crystal & case & theory & remark & energy (enthalpy) relative to AbBcA BaCcB stacking [meV per unit cell] & interlayer distance between facing atomic planes [Å] \\
\hline
bilayer of α-In2Se3-type In2S3 (fourfold side up) on α-In2Se3-type In2S3 (fourfold side down) midway between AbBcA BaCcB and AbBcA CbAaC stacking & at 1 GPa vertical pressure, sites listed from the bottom up, capitals for anions & r2SCAN+rVV10 & not checked against measurements; a layer's own planes slip at some shifts, so it may keep its form only by symmetry & 32.50 & 2.959 \\